Computed values

| Compound | Space group | Case | Theory | Remark | Result |
|---|---|---|---|---|---|
| CoPtNi2 | I-4m2, No. 119 | (100) surface, 5.4 Å thick layer | PBEsol | - | work function 5.12 eV |
| Ba2TiSe4 | P21/m, No. 11 | neutral vacant Ba site (11-fold site), supercell size: 28 atoms, reference: pure elements | r²SCAN | - | defect formation enthalpy ΔH_f 7.41 eV |
| TiTaMo2 | Cmcm, No. 63 | - | WC | doubtful: it includes the strain energy of another functional's geometry | E_form -0.12 eV atom⁻¹ |
| Ba4PdAg3 | Pmm2, No. 25 | Pt substitutional on Pd, 1-in-4 replacement | HSE06 | - | substitutional energy -0.34 eV |
| CsAu2F7 | C2/c | (001) surface, 6.3 Å film | r²SCAN | - | ionization potential (IP) 8.19 eV |
| SrPt4Ga2Al | R-3m, No. 166 | Na substitutional on Sr, 1-in-4 replacement | mBEEF | doubtful: it includes the strain energy of another functional's geometry | substitutional energy 1.86 eV |
| Ti3TaNb | C2/m, No. 12 | (110) surface, 9.6 Å thick layer | HISS | - | work function 3.61 eV |
| SrMgZn2 | R-3m, No. 166 | (11-20) surface, 9.2 Å thick layer | HSE06 | doubtful: it includes the strain energy of another functional's geometry | surface energy σ 0.68 J/m2 |
| Y2IrGe | P21/m, No. 11 | - | r²SCAN | - | N(E) within ~0.2 eV of E_F 0.723 states/eV per atom |
| Be2HgZnTe4 | P3m1, No. 156 | As substitutional on Te (next to 1 Be and 3 Zn), 1-in-16 replacement | r²SCAN | - | theoretical largest gap near E_F 1.146 eV; theoretical E_LUMO − E_HOMO 0.000 eV |
| Ca3Au9Sn2 | C2/m, No. 12 | neutral Au-on-Sn antisite, 28 atoms per supercell | PBEsol | - | N(E) within ~0.4 eV of E_F 0.358 states/eV per atom |
| InBiSe2 | R3m | - | HSE06 | - | theoretical lowest direct band-gap energy E_dir 0.818 eV |
| KLiTlSb | R3m | (11-20) surface, 7.1 Å film | HSE12 | - | theoretical lowest direct band-gap energy E_dir 1.018 eV |
| Hf3Ta4C7 | R-3m, No. 166 | - | PBEsol | - | bulk modulus B_0 301 GPa |
| Sc2InN | Cmcm, No. 63 | (001) surface, 6.7 Å thick layer | r2SCAN+D3(BJ)-ATM | - | surface energy σ 1.25 J/m2 |
| Sr6AuN | C2/m, No. 12 | neutral vacant N site, supercell size: 32 atoms, reference: pure elements | r2SCAN+rVV10+SOC | doubtful: it includes the strain energy of another functional's geometry | defect formation enthalpy ΔH_f 1.78 eV |
| Ba2HgSb2 | Cmc21, No. 36 | (100) surface, 9.7 Å thick layer | GAM | - | theoretical energy gap 0.86 eV |
| Ba2MgAu6Si | R-3m, No. 166 | - | PBEsol | - | lowest zone-centre optic mode frequency (negative when imaginary) 27.45 1/cm |
| Ba2CdP2 | Cmc21 | (100) surface, 6.7 Å film | r²SCAN | - | theoretical lowest direct band-gap energy E_dir 1.091 eV |
| MgY2Te4 | C2/m | (010) surface, 4.3 Å film | PET-OMat-S (machine-learned potential) | - | surface energy σ 0.28 J/m2 |
| V2Se3 | P21/m, No. 11 | - | PET-OMat-S (machine-learned potential) | - | bulk modulus B_0 37 GPa |
| WMoAl2 | P4mm, No. 99 | (110) surface, 4.6 Å thick layer | HSE03+SOC | - | N(E) within ~0.2 eV of E_F 0.291 states/eV per atom |
| Sc2MnGe2 | P4/mbm | (100) surface, 9.8 Å film | HISS | not the ground state | work function 3.30 eV |
| Cd3Hg2S2Te3 | R3m, No. 160 | (11-20) surface, 6.6 Å thick layer | HISS | - | ionization potential (IP) 6.01 eV |